Calculated properties

copper zinc tin selenide (Cu2ZnSnSe4) (space group I-42m), Sn-site Sb; HSE06 hybrid DFT; E(+1/0) - E_VBM 0.40 eV; E_CBM - E(+1/0) 0.21 eV